With r2SCAN, we obtain for NaY2C (sodium yttrium carbide) (space group P-3m1) a crystal density of 3.34 g/cc, a decomposition energy (negative if stable) of 37 meV atom⁻¹, a cohesion energy of 4.51 eV per atom and a N(E_F) of 0.53 per eV per atom.